First-principles data

crystal; space group; system; method; remark; result
amorphous indium-zinc oxide (1:3 In:Zn); -; "O atom (bonded to 1 In and 3 Zn; 3.60 Å from the defect) at an O vacancy holding one H (charge -1; as H on metal; the missing O was bonded to 1 In and 3 Zn; nearest metals In at 1.7 Å, Zn at 1.9 Å, Zn at 2.0 Å, Zn at 2.2 Å and Zn at 3.1 Å)"; DFT-r2SCAN; "not checked against measurements; a learned potential made the glass; it may ionize in a larger cell; metals trap two of the electrons, and in HSE06 such forms are almost never as stable as charge +1; without the cell's charged background, about 0.2 eV higher per unit of positive charge; with the core hole its sign may differ"; "initial-state ΔBE(O 1s) vs. the O mean in the defect-free film -0.49 eV; defect-induced initial-state shift in the O 1s binding energy of the same atom -0.29 eV"
wurtzite GaN; -; nearest-neighbor V_Ga–Ge_Ga pair, total magnetic moment 2 μB for q = 0 and 1 μB for q = -1; DFT-r2SCAN; "from an extrapolated curve; such barriers missed their lab check, and real ones can be far lower"; classical electron-capture energy barrier from the crossing of the configuration-coordinate curves, initial charge 0 0.81 eV
V_Al near the interfaces of SiO2 on polar-terminated Al0.25Ga0.75N; -; interface 1, metal-polar (0001) surface of Al0.25Ga0.75N adjoining SiO2: site 5.8 Å within Al0.25Ga0.75N, bonded to 4 N; DFT-HSE06; "one site in one model; the defect moves or rebonds away from this site; this method missed its lab check"; isotropic part of the 14N hyperfine tensor at the atom with the largest spin, charge state +2 53.3 MHz
amorphous In-Ga-Zn oxide (In:Ga:Zn = 1:4:1); -; "O atom (bonded to 2 In and 1 Ga; 2.46 Å from the defect) at interstitial H (charge -1; as H on metal; nearest metals Ga at 1.8 Å, In at 1.9 Å, Ga at 2.2 Å, Ga at 3.2 Å and Ga at 3.3 Å)"; DFT-r2SCAN; "such values missed their lab check; a learned potential made the glass; usually not the lowest form at this charge; includes a lasting rearrangement of the glass"; "oxygen-17 quadrupolar coupling C_Q 5.66 MHz; electric field gradient asymmetry parameter 0.20"
GaN capped with Si3N4 on its polar surfaces; -; "N dangling bond (backed by three Ga) (charge 0; spin moment 1 μB; 1.0 Å into the GaN from the interface at the N face (000-1) of GaN; nearest its centre are N at 0.0 Å, Ga at 1.9 Å and Ga at 1.9 Å) in a stack"; PBEsol on HSE06 geometries; "atoms' shifts narrowly missed their lab check; one small model of the interface"; "defect-induced chemical shift of the nitrogen 1s binding energy (initial state, one atom, higher-valued of 2 environments at 3.1 Å from the defect centre) 0.20 eV; defect-induced N 1s core-level binding energy shift (initial-state approximation, mean of 4 atoms at 3.2 Å from the defect centre, lower-valued of 2 groups there) -0.05 eV; defect-induced chemical shift of the nitrogen 1s binding energy (initial state, one atom, higher-valued of 2 environments at 3.2 Å from the defect centre) 0.06 eV; defect-induced initial-state ΔEB(N 1s) for one atom at a distance of 3.3 Å from the defect center -0.05 eV"
P; Cmce; A17-type structure, a shortest and b longest axis; optB88-vdW; -; "cell length a 3.338 Å; b-axis lattice constant 10.724 Å; lattice parameter c 4.471 Å"
the reaction Ir(hfac)* + O* → Ir(CF3C(O)CC(CF3)O)* + OH* on Ir(100); -; hfac: hexafluoroacetylacetonate; harmonic transition-state theory on RPBE//rev-vdW-DF2; -; "log10 of the forward reaction rate per site in s⁻¹ at unit coverages and 200 °C 5.6; log10 of the forward reaction rate per site in s⁻¹ at unit coverages and 300 °C 7.0; log10 of the forward reaction rate per site in s⁻¹ at unit coverages and 400 °C 8.0; 300 °C reverse rate constant per site at unit coverages, log10(k/s⁻¹) 1.9"
parallel bilayer of H-WTe2 on GaS in AbbA CaC stacking; -; stacking written from the bottom layer up, anion sites capitalized, lattice mismatch fully accommodated by strain; r2SCAN+rVV10; not checked against measurements; "energy relative to AbbA BcB stacking -11.5 meV per unit cell; perpendicular distance between facing atomic planes of neighbouring layers 3.370 Å; ΔV (top vacuum − bottom vacuum) 12.7 mV; rigid-layer shear (C) mode frequency 15.5 cm^-1; layer-breathing mode (LBM) frequency for rigid layers 26.1 cm^-1; bottom-to-top interlayer electron transfer Δn -1.06 ×10¹² cm⁻²"
diamond (C); -; nearest-neighbor V_C–Mg_C pair, charge +1, spin 3/2, about C2h symmetry, nucleus: Mg with 6 C at 2.09 to 2.10 Å, part of the defect, 2.1 Å from the atom with the most spin; DD-PBE0 on HSE06 geometries; "a state with opposed spins is lower; the ground state is unsure"; "magnesium-25 quadrupole coupling constant eQV_zz/h -26.0 MHz; Voronoi spin population of the atom 0.155 electrons"
InGaZnO4 (amorphous, quench rate = 3 K/ps); -; "O atom (bonded to 1 In, 1 Ga and 2 Zn; 3.80 Å from the defect) at an O vacancy (charge +2; the missing O was bonded to 3 Ga; nearest metals Ga at 1.6 Å, Ga at 2.1 Å, Ga at 2.7 Å, Ga at 2.7 Å and In at 3.2 Å)"; HSE06 on r2SCAN geometries; "such values missed their lab check; a learned potential made the glass; includes a lasting rearrangement of the glass"; oxygen-17 quadrupolar coupling C_Q -3.15 MHz
HfSiO4; I41/amd; vanadium (V, which isn't a vacancy) on Hf's site, charge -1, spin 1, about Cs symmetry, nucleus: O with 1 Si at 1.62 Å, 1 V at 2.01 Å and 1 Hf at 2.20 Å, 2.01 Å from the atom with the most spin; DFT-HSE06; -; "¹⁷O hyperfine coupling (Axx + Ayy + Azz)/3 5.64 MHz; ¹⁷O anisotropic HFCC A_aniso (A∥ = A_iso + 2A_aniso) -0.85 MHz; nuclear quadrupole coupling constant of ¹⁷O 3.14 MHz; asymmetry parameter η 0.86; Voronoi spin population of the atom 0.026 electrons; spin-up minus spin-down s occupation in the atom's PAW sphere -0.001 electrons"
Mg substituting for one Si atom at a depth of 5.1 Å in Si/Ti-terminated Ti5Si3(0001); -; -; BEEF-vdW on rescaled rev-vdW-DF2 geometries; "the same calculation in rev-vdW-DF2 missed its lab check on pure metals; run without spin, though it may be magnetic"; substitution energy of Mg for Si relative to bulk Mg and bulk Si 3.41 eV
tetragonal BaTiO3; -; Pd_i defect; DD-RSH-CAM; "the perfect host is probably unstable at 0 K; not converged with the cell's size; a lower state may be missing; less sure for a partly filled d or f shell; this method missed its lab check"; "(2+/4+) level relative to the valence band maximum 0.57 eV; (2+/4+) level's depth below the conduction band minimum 3.74 eV"
zinc-blende BP; F-43m; Er on B's site; DFT-HSE06; -; "distance between Er and its nearest neighbor P in the +1 charge state 2.43 Å; Er dopant offset from the lattice site at q = +1 0.82 Å; distance between Er and its nearest neighbor P in the 0 charge state 2.46 Å; Er dopant offset from the lattice site at q = 0 0.81 Å"
amorphous indium-zinc oxide (1:2 In:Zn); -; In atom (bonded to 6 O at 2.06 to 2.22 Å), defect-free, melt-quenched sample 5; LAK on r2SCAN geometries; "such values missed their lab check, which had only other elements; a learned potential made the glass"; quadrupole coupling constant C_Q of ¹¹⁵In -158 MHz
HfZrO4; Pc; Ga on Hf's site next to a vacancy of O, on the O site with 2 Hf + 1 Zr neighbours at a mean 2.11 Å, net spin 1 μB at charge +2 and 0 μB at charge +1; DFT-r2SCAN; "one charge would lose its carrier to a band; the host also self-traps holes; such energies were too low in their lab check"; vertical optical ionization energy, hole to the valence band, initial charge state +2 1.02 eV